PBEsol run on CrB-type NbB (100) [Cmcm], 4.9 Å thick finished: E_surf = 4.11 J/m²
PBEsol run on SrYZn₂Ga₂ (112̄0) [P3̄m1], 4.4 Å thick finished: E_surf = 1.18 J/m²
r2SCAN run on TiNb (001) [P4/nmm], 12.8 Å thick finished: E_surf = 1.64 J/m²
r2SCAN run on KRhSe₂ (112̄0) [R3m], 7.7 Å thick finished: E_surf = 0.68 J/m²
PET-MAD-S 1.6+D3(BJ) (machine-learned potential) run on HfSe (100) [I4₁md], 7.0 Å thick finished: E_surf = 1.64 J/m²
LDA run on Na₂CdTiO₄ (100) [I4̄], 7.6 Å thick (remark: doubtful: it includes the strain energy of another functional's geometry) finished: E_surf = 1.06 J/m²
optB88-vdW run on LaPtPdAl₂ (100) [P4/nmm], 6.5 Å thick (remark: doubtful: it includes the strain energy of another functional's geometry) finished: E_surf = 1.37 J/m²
PBEsol run on Y₄Ir₂Pd (0001) [R3̄m], 15.6 Å thick finished: E_surf = 1.00 J/m²
PET-MAD-S 1.6 (machine-learned potential) run on CaSc₂Pd₂ (100) [P4/mbm], 11.7 Å thick finished: E_surf = 1.19 J/m²
r2SCAN run on YRuO₄ (001) [P2₁/c], 7.2 Å thick finished: E_surf = 1.19 J/m²
MACE-MPA-0 (machine-learned potential) run on Pt₂CuAl (100) [I4/mmm], 6.0 Å thick finished: E_surf = 1.65 J/m²
MACE-MPA-0+D3(BJ) (machine-learned potential) run on RuIn₃ (100) [P4₂/mnm], 10.5 Å thick finished: E_surf = 1.55 J/m²
PBEsol run on TaNb₄Ga₃ (101) [I4/mcm], 11.3 Å thick finished: E_surf = 2.37 J/m²
r2SCAN run on Sb₃Te₂Se₂ (001) [C2/m], 14.3 Å thick finished: E_surf = 0.13 J/m²
BLYP run on Heusler Ni₂CuSb (110), 6.3 Å thick finished: E_surf = 0.72 J/m²
r2SCAN run on RuAl2 [I4/mmm], (001) surface, 16.8 Å film finished: E_surf = 1.78 J/m²